First-principles data

tetragonal BaRu2SnO6 (P4/mmm), at 8 GPa / DFT-PBE / theoretical VBM–CBM gap 0.00 eV